1. intermetallic FeCo2Pd6 [P-31m], (0001) surface plane: r2SCAN surface energy 1.1 J/m2
2. CuNbS3 (copper niobium sulfide) [Pnma]: r2SCAN density 3.94 g/cm³, energy above competing phases 37 meV/atom, cohesive energy 4.70 eV/atom
3. Ni5Ge2 (nickel germanide) [Cmmm]: r2SCAN energy of formation -0.2 eV/atom
4. HgSnF6 (mercury tin fluoride) [R-3]: r2SCAN+rVV10 energy of formation -2.3 eV/atom
5. LiH4F5 [I4/m]: r2SCAN+rVV10 energy of formation -2.0 eV/atom
6. W2FeNiB2 (tungsten iron nickel boride) [Pmn21]: r2SCAN shear modulus 183 GPa, Young's modulus 458 GPa
7. Zn19Hf3Zr16NbN40 [Cm]: r2SCAN bulk modulus 186 GPa
8. Ni2In2Ge (nickel indium germanide) [P-3m1], (0001) surface plane, ISPIN = 1: r2SCAN work function 4.5 eV
9. calcium selenite [P21/c], (100) surface plane: r2SCAN surface energy 0.3 J/m2
10. AuGaS2 (gold gallium sulfide) [Ibam], (010) surface plane: HSE06, as a correction to r2SCAN+rVV10 ionisation energy by HSE06 5.24 eV, electron affinity by HSE06 at the most stable face 3.92 eV
11. LiCa3NiO6 (lithium calcium nickel oxide) [R-3c]: r2SCAN energy of formation -2.3 eV/atom
12. SmRu2Si2 [I4/mmm]: LDA (remark: 4f moments left out) net moment 0.0 μB/atom
13. Ti2TcSi2 (titanium technetium silicide) [P4/mbm], (211) surface plane: r2SCAN surface energy 2.1 J/m2
14. MnCr2O6 (manganese chromium oxide) [P42/mnm], (101) surface plane, slab: large: RPBE adsorption energy of O by RPBE 2.03 eV, adsorption energy of OH by RPBE 1.00 eV, adsorption energy of O less that of OH by RPBE 1.03 eV
15. CuRuO2 [R-3m], (11-23) surface: LDA work function 5.1 eV
16. RbScC2O6 [R-3]: r2SCAN volume 14 Å³/atom
17. B2 RuTi, dilute Au impurity: r2SCAN heat of solution of Au on Ru's site 0.13 eV, heat of solution of Au on Ru's site at saturation 1.00 eV, change of volume by one atom of Au on Ru's site 4.2 Å³, binding energy of Au on Ru's site with a vacancy 0.38 eV
18. BaAu2SnSe4 [I222], elements: metals: r2SCAN energy of the cheapest swap of two unlike atoms 1.33 eV
19. CsCuMo3O10 [Pnma], (101) surface: r2SCAN+U adsorption energy of H2O on a metal or metalloid ion -0.91 eV, adsorption energy of CO on a metal or metalloid ion -1.31 eV, adsorption energy of CO on a metal or metalloid ion less that of H2O -0.40 eV
20. YAlBr6 (yttrium aluminum bromide) [P-1]: an estimate of Ce³⁺'s light (r2SCAN+U ΔSCF and a learned potential's force constants) estimated Stokes shift of Ce³⁺ 0.17 eV, estimated width of each of Ce³⁺'s two emission bands at 300 K 157 meV
21. Si2As2H7 [P21/c], neutral Si monovacancy, Si-rich conditions: r2SCAN defect formation energy 0.2 eV
22. CuCrHfS4 (copper chromium hafnium sulfide) [Imma]: r2SCAN shear modulus 42 GPa, Young's modulus 110 GPa
23. Nb3Ir2PtAl2Sb [I-4m2]: r2SCANh theoretical least direct gap 0.41 eV, density 10.22 g/cm³, energy above competing phases 13 meV/atom
24. CaPt3Ti4O12 [Im-3]: HSE06 net moment 0.0 μB/atom